First-principles data

amorphous gallium zinc oxide with an atomic Ga:Zn ratio of 1:2, O atom (bonded to 2 Ga and 2 Zn; 3.91 Å from the defect) at an O vacancy (charge +2; the missing O was bonded to 1 Ga and 2 Zn; nearest metals Zn at 1.8 Å, Ga at 1.9 Å, Zn at 2.2 Å, Ga at 3.1 Å and Zn at 3.4 Å) by r2SCAN (remark: such values missed their lab check; a learned potential made the glass; includes a lasting rearrangement of the glass) => ¹⁷O QCC (C_Q) -2.75 MHz, asymmetry η_Q of the quadrupole coupling tensor 0.60
amorphous oxide with a metal composition of In:Ga:Zn = 2:1:3, O atom (neighbours Zn at 1.92 Å (which has 4 O), Ga at 2.07 Å (5 O), Zn at 2.24 Å (5 O), In at 2.30 Å (5 O), In at 2.34 Å (5 O); 2.88 Å from the defect) at an O vacancy (charge +2; the missing O was bonded to 3 In and 1 Zn; nearest metals In at 2.3 Å, In at 2.3 Å, In at 2.4 Å, Zn at 2.8 Å and Zn at 3.3 Å) by HSE06 on r2SCAN geometries (remark: such values missed their lab check; a learned potential made the glass) => ¹⁷O QCC (C_Q) -1.06 MHz, asymmetry η_Q of the quadrupole coupling tensor 0.80
glassy Ga2O3, O atom (bonded to 3 Ga at 1.85 to 2.04 Å), undefected host, quenched structure no. 8 by r2SCAN (remark: such values missed their lab check; a learned potential made the glass) => ¹⁷O QCC (C_Q) 5.60 MHz, asymmetry η_Q of the quadrupole coupling tensor 0.49
amorphous indium gallium oxide with an atomic In:Ga ratio of 1:1, O atom (bonded to 3 In and 1 Ga at 1.87 to 2.39 Å), undefected host, quenched structure no. 7 by HSE06 on r2SCAN geometries (remark: such values missed their lab check; a learned potential made the glass) => ¹⁷O QCC (C_Q) -3.40 MHz
amorphous In-Ga-Zn oxide (In:Ga:Zn = 2:3:1), O atom (of a hydroxyl; neighbours Zn at 2.23 Å (which has 5 O), Ga at 2.32 Å (5 O), In at 2.39 Å (6 O), In at 2.45 Å (6 O); H at 0.971 Å; 0.97 Å from the defect) at an O vacancy holding two H (charge +2; as one H on metal and a hydroxyl; the missing O was bonded to 1 In and 2 Ga; nearest metals Ga at 1.9 Å, In at 2.1 Å, Ga at 2.5 Å, In at 3.1 Å and Ga at 3.5 Å) by HSE06 on r2SCAN geometries (remark: such values missed their lab check; a learned potential made the glass) => ¹⁷O QCC (C_Q) -6.42 MHz, asymmetry η_Q of the quadrupole coupling tensor 0.29
amorphous gallium zinc oxide with an atomic Ga:Zn ratio of 5:1, O atom (bonded to 3 Ga and 1 Zn; to 2 Ga and 1 Zn without the defect; 2.57 Å from the defect) at an O vacancy with one H 2.4 Å away (charge -1; as H on metal; the missing O was bonded to 2 Ga and 1 Zn; the metals nearest to the vacant site are Ga at 1.5 Å, Zn at 1.7 Å, Ga at 2.1 Å, Ga at 2.6 Å and Ga at 2.9 Å) by r2SCAN (remark: such values missed their lab check; a learned potential made the glass; metals trap two of the electrons) => ¹⁷O QCC (C_Q) 2.00 MHz, asymmetry η_Q of the quadrupole coupling tensor 0.65
amorphous indium gallium oxide with an atomic In:Ga ratio of 1:5, O atom (bonded to 3 Ga; 3.18 Å from the defect) at interstitial H (charge -1; as a hydroxyl; nearest metals Ga at 2.4 Å, In at 2.6 Å, Ga at 2.6 Å, Ga at 2.9 Å and In at 3.2 Å) by r2SCAN (remark: such values missed their lab check; a learned potential made the glass; metals trap two of the electrons, and in HSE06 such forms are almost never as stable as charge +1; includes a lasting rearrangement of the glass) => ¹⁷O QCC (C_Q) 6.60 MHz, asymmetry η_Q of the quadrupole coupling tensor 0.09
amorphous indium gallium oxide with an atomic In:Ga ratio of 1:2, O atom (bonded to 2 In and 1 Ga; 2.33 Å from the defect) at an O vacancy (charge +2; the missing O was bonded to 2 In and 1 Ga; nearest metals Ga at 2.1 Å, In at 2.2 Å, In at 2.4 Å, Ga at 2.9 Å and Ga at 3.4 Å) by r2SCAN (remark: such values missed their lab check; a learned potential made the glass) => ¹⁷O QCC (C_Q) 6.57 MHz, asymmetry η_Q of the quadrupole coupling tensor 0.27
amorphous oxide with a metal composition of In:Ga:Zn = 1:3:6, O atom (bonded to 1 In and 3 Zn; 3.37 Å from the defect) at an O vacancy holding one H (charge -1; as H on metal; the missing O was bonded to 1 Ga and 3 Zn; nearest metals Ga at 1.8 Å, Zn at 2.0 Å, Zn at 2.0 Å, Zn at 2.6 Å and In at 3.3 Å) by r2SCAN (remark: such values missed their lab check; a learned potential made the glass; it may ionize in a larger cell; metals trap two of the electrons, and in HSE06 such forms are almost never as stable as charge +1; the sign means little, as η is near 1) => ¹⁷O QCC (C_Q) -1.42 MHz, asymmetry η_Q of the quadrupole coupling tensor 0.94
amorphous indium zinc oxide with an atomic In:Zn ratio of 1:1, O atom (bonded to 2 In and 2 Zn at 1.93 to 2.26 Å), undefected host, quenched structure no. 6 by r2SCAN (remark: such values missed their lab check; a learned potential made the glass) => ¹⁷O QCC (C_Q) 2.56 MHz, asymmetry η_Q of the quadrupole coupling tensor 0.57
amorphous oxide with a metal composition of In:Ga:Zn = 3:1:2, O atom (bonded to 1 In, 1 Ga and 1 Zn; 3.81 Å from the defect) at an O vacancy (charge +2; the missing O was bonded to 3 In; nearest metals In at 2.5 Å, In at 2.6 Å, In at 3.0 Å, Zn at 3.2 Å and Zn at 3.4 Å) by HSE06 on r2SCAN geometries (remark: such values missed their lab check; a learned potential made the glass) => ¹⁷O QCC (C_Q) 4.96 MHz
amorphous oxide with a metal composition of In:Ga:Zn = 10:1:1, O atom (bonded to 4 In at 2.09 to 2.35 Å), undefected host, quenched structure no. 6 by r2SCAN (remark: such values missed their lab check; a learned potential made the glass) => ¹⁷O QCC (C_Q) -2.91 MHz, asymmetry η_Q of the quadrupole coupling tensor 0.66
amorphous oxide with a metal composition of In:Ga:Zn = 1:1:2, O atom (neighbours Ga at 1.90 Å (which has 4 O), Ga at 1.90 Å (4 O), Ga at 2.04 Å (4 O); 2.67 Å from the defect) at an O vacancy with one H 3.1 Å away (charge -1; as H on metal; the missing O was bonded to 2 Ga and 1 Zn; the metals nearest to the vacant site are In at 1.8 Å, Zn at 2.1 Å, Ga at 2.7 Å, In at 3.0 Å and Ga at 3.1 Å) by r2SCAN (remark: such values missed their lab check; a learned potential made the glass; it may ionize in a larger cell; metals trap two of the electrons, and in HSE06 such forms are almost never as stable as charge +1) => ¹⁷O QCC (C_Q) 5.41 MHz, asymmetry η_Q of the quadrupole coupling tensor 0.40
amorphous gallium zinc oxide with an atomic Ga:Zn ratio of 1:5, O atom (bonded to 1 Ga and 2 Zn at 1.81 to 2.00 Å), undefected host, quenched structure no. 5 by HSE06 on r2SCAN geometries (remark: such values missed their lab check; a learned potential made the glass; the sign means little, as η is near 1) => ¹⁷O QCC (C_Q) -4.06 MHz
amorphous indium zinc oxide with an atomic In:Zn ratio of 5:1, O atom (bonded to 3 In at 2.04 to 2.07 Å), undefected host, quenched structure no. 3 by r2SCAN (remark: such values missed their lab check; a learned potential made the glass) => ¹⁷O QCC (C_Q) 5.07 MHz, asymmetry η_Q of the quadrupole coupling tensor 0.41
amorphous indium zinc oxide with an atomic In:Zn ratio of 1:5, O atom (of a hydroxyl; neighbours Zn at 2.01 Å (which has 4 O), Zn at 2.10 Å (4 O), In at 2.15 Å (5 O); H at 0.997 Å; 1.0 Å from the defect) at interstitial H (charge +1; as a hydroxyl; nearest metals Zn at 2.4 Å, Zn at 2.4 Å, Zn at 2.5 Å, Zn at 2.6 Å and Zn at 2.7 Å) by HSE06 on r2SCAN geometries (remark: such values missed their lab check; a learned potential made the glass; includes a lasting rearrangement of the glass) => ¹⁷O QCC (C_Q) -4.16 MHz, asymmetry η_Q of the quadrupole coupling tensor 0.32